Computed values

compound  system  theory  remark  maximum rise in energy from any state to a later one on the full reaction and desorption profile [eV]
hydroxylated α-cristobalite SiO2(101) (single silanols, 4.9 OH/nm²)  reaction O-SiH2(NHtBu)* + H → O-SiH(NHtBu)* + H2 (hydrogen abstraction by a radical; following O-H* + SiH2(NHtBu)2 → O-SiH2(NHtBu)* + tBuNH2; the grafted Si is bonded to one O of the surface), 1.63 nm² surface cell  rev-vdW-DF2//r2SCAN+rVV10  not checked against measurements; no saddle was found  0.06